At the r²SCAN level, interstitial H (charge 0; as H on metal; nearest metals Ga at 1.8 Å, Ga at 2.5 Å, Ga at 2.5 Å, Ga at 2.8 Å and Ga at 3.0 Å) in non-crystalline Ga2O3 (remark: not checked against measurements; a learned potential made the glass; this form is never the stable one in HSE06) shows a standard deviation of the whole ESR pattern from In, Ga and H hyperfine splittings of 18.7 mT, a standard deviation of the whole ESR pattern from In, Ga and H hyperfine splittings (without the nucleus that adds most) of 8.1 mT and a participation ratio of the spin (as a share of a cell of about 180 atoms) of 0.020. At the TASK level, an O vacancy with added H and F near the interface of amorphous SiO2 on amorphous InGaZnO4 (model 2) (6.6 Å into the amorphous InGaZnO4 from interface 1) (remark: one site in one model; shallow levels aren't counted) shows a stable charge with the Fermi level at the VBM of amorphous InGaZnO4 of 2 e and a stable charge with the Fermi level at the CBM of amorphous InGaZnO4 of 0.00 e.